Crystal & System & Method & Remark & Interatomic distance from the attacked Te center to the leaving-group O [angstrom] & Distance between the attacked Te and the N of the molecule [angstrom] & d(N_molecule–H_transferred) [angstrom] & Interatomic distance between the departing O and the migrating H [angstrom] \\
\hline
amorphous TeO2 & reaction Te-O + NH3 → Te-NH2 + H-O of one molecule with one Te-O bond, at one 2.12 Å bond picked for a low product, with the attacked Te bonded to 4 O, and the leaving O to 2 Te at an angle of 141° to the bond, in the product & r2SCAN+rVV10 & a learned potential made the glass; other bonds change too & 3.62 & 2.49 & 2.60 & 1.00 \\